DFT results

Within DFT-r2SCAN, Ba2MnS4 in Fmmm (remark: not the ground state) is found to have a N(E) within ~0.4 eV of EF of 0.627 states/eV per atom and a maximum spin magnetic moment on a single atom of 3.272 μB.

Within DFT-r2SCAN, Cr4NbTa11 in Pm-3m is found to have a N(E) within ~0.4 eV of EF of 1.188 states/eV per atom.

Within SCAN+rVV10, Bi2FeO6 in Pnnm (at 20 GPa) is found to have a N(E) within ~0.4 eV of EF of 0.248 states/eV per atom, a spin polarization near the Fermi level of 5.33 % and a maximum spin magnetic moment on a single atom of 0.955 μB.

Within DFT (LDA), Nb2S7SeSn2 in P3m1 (at 1 GPa) is found to have a N(E) within ~0.4 eV of EF of 0.359 states/eV per atom.

Se in Cmme (at 6 GPa) was studied in r2SCAN+rVV10, where its N(E) within ~0.4 eV of EF equals 0.516 states/eV per atom.

Mn6S4SeTe in Cm was studied in DFT-PBEsol (remark: not the ground state), where its N(E) within ~0.4 eV of EF equals 0.632 states/eV per atom, its spin polarization near the Fermi level equals -21.39 % and its maximum spin magnetic moment on a single atom equals 4.179 μB.

CdFe2O4 in Imma (on the lattice of MgFe2O4) was studied in vdW-DF-cx, where its N(E) within ~0.4 eV of EF equals 0.272 states/eV per atom, its spin polarization near the Fermi level equals 28.72 % and its maximum spin magnetic moment on a single atom equals 3.513 μB.

NTe in Cmcm (started as P21/c) was studied in DFT-HSE06, where its N(E) within ~0.4 eV of EF equals 0.167 states/eV per atom.

C4N5S3 in P-1 (+2% uniaxial strain along [010], other dimensions held) was studied in rVV10, where its N(E) within ~0.4 eV of EF equals 0.187 states/eV per atom, its strain-induced change in total energy equals 0.831 meV atom⁻¹ and its uniaxial stress (tension positive) equals 0.932 GPa.

Au2BiNi6SbSn4 in P1 was studied in N12, where its N(E) within ~0.4 eV of EF equals 0.494 states/eV per atom.

Within DFT-r2SCAN, Ag3Co5Sn4Zr4 in P-43m is found to have a N(E) within ~0.4 eV of EF of 0.418 states/eV per atom, a spin polarization near the Fermi level of -36.97 % and a maximum spin magnetic moment on a single atom of 1.499 μB.

As2Bi3SbY6 in C2/m (-4.5% uniaxial strain along [100]) was studied in WC, where its N(E) within ~0.4 eV of EF equals 0.178 states/eV per atom.

C2Hf3In2Zr in P-6m2 was studied in DFT-PBEsol, where its N(E) within ~0.4 eV of EF equals 0.305 states/eV per atom and its energy relative to the P3m1 ordering equals 0.118 meV atom⁻¹.

Within DFT-PBEsol, Ca3Ta2O3Se4 in P63 (remark: doubtful: the average over energy may be far from the value at the Fermi level itself, and can even change the other way) is found to have a N(E) within ~0.4 eV of EF of 0.281 states/eV per atom.

Within AM05, Ga3Mn2 in P4/m (no spin) is found to have a N(E) within ~0.4 eV of EF of 1.166 states/eV per atom.

AsCu3S4 in Fmm2 was studied in DFT-PBEsol (remark: doubtful: it relaxed to a cell whose proportions differ from the given one's by over 8%), where its N(E) within ~0.4 eV of EF equals 0.258 states/eV per atom.

BiO2 in Fm-3m was studied in DFT-r2SCAN, where its N(E) within ~0.4 eV of EF equals 0.560 states/eV per atom and its total energy with respect to the rutile-type structure equals 88.68 meV atom⁻¹.

Within DFT-HSE06, AuIn3N4Sr4 in I4mm (+1.5% biaxial strain in the (001) plane, other dimensions held) is found to have a N(E) within ~0.4 eV of EF of 0.202 states/eV per atom.

Au9In4 in P-43m (+3% biaxial strain in the (001) plane) was studied in r2SCAN+SOC, where its N(E) within ~0.4 eV of EF equals 0.258 states/eV per atom.

MnPd4Sc5 in P4/mmm (spins alternating (001) planes) was studied in DFT-r2SCAN, where its N(E) within ~0.4 eV of EF equals 0.764 states/eV per atom.

FeGa4Mn4Ni4Ru3 in P-43m (-0.75% uniaxial strain along [111]) was studied in DFT-HSE06, where its N(E) within ~0.4 eV of EF equals 0.240 states/eV per atom, its spin polarization near the Fermi level equals 33.84 % and its maximum spin magnetic moment on a single atom equals 3.939 μB.

Within LAK, Ag2GaInPt4 in P4/mmm (+2% biaxial strain in the (001) plane) is found to have a N(E) within ~0.4 eV of EF of 0.265 states/eV per atom.

Within DFT-PBEsol, O8ScTa2V in P2 (-1.5% biaxial strain in the (001) plane) is found to have a N(E) within ~0.4 eV of EF of 0.300 states/eV per atom, a spin polarization near the Fermi level of 99.93 %, a maximum spin magnetic moment on a single atom of 1.730 μB, a strain-induced change in total energy of 5.707 meV atom⁻¹ and a ⟨σ∥⟩ (tension positive) of -5.219 GPa.

Within SG4, Cr4V3 in R-3 (+1% uniaxial strain along [0001]) is found to have a N(E) within ~0.4 eV of EF of 0.893 states/eV per atom.

HfTi3Co2Au2 in Cm was studied in WC, where its N(E) within ~0.4 eV of EF equals 0.857 states/eV per atom.

Within DFT-HSE06, In6PN2Sb3 in Cm is found to have a N(E) within ~0.4 eV of EF of 0.137 states/eV per atom.

Sc2W2BC2 in P1 (+0.8% biaxial strain in the (001) plane) was studied in DFT-HSE06, where its N(E) within ~0.4 eV of EF equals 0.323 states/eV per atom, its strain-induced change in total energy equals 2.181 meV atom⁻¹ and its ⟨σ∥⟩ (tension positive) equals 3.269 GPa.

HfO4W in P4/nmm was studied in LAK, where its N(E) within ~0.4 eV of EF equals 0.690 states/eV per atom.

MoNb2Pt2S12W in C2 was studied in r2SCAN+rVV10, where its N(E) within ~0.4 eV of EF equals 0.458 states/eV per atom.

As6Ca4Cu8GaGe in I-42m was studied in r2SCAN+SOC (remark: doubtful), where its N(E) within ~0.4 eV of EF equals 0.296 states/eV per atom.

Within DFT-PBEsol, C5NTi6 in C2/m is found to have a N(E) within ~0.4 eV of EF of 0.205 states/eV per atom.

Ge5Ni4V2 in Ibam was studied in DFT-HSE06, where its N(E) within ~0.4 eV of EF equals 0.419 states/eV per atom.